Tl2InGaTe4 [I-42m], temperature: 300 by derived from AMSET without the carriers' screening of phonons (r²SCAN's bands fitted to HSE06's, with spin-orbit coupling), and from the phonons' Boltzmann equation (r²SCAN+rVV10) => peak figure of merit with electrons at 600 K for the lattice scaled from 300 K 1.90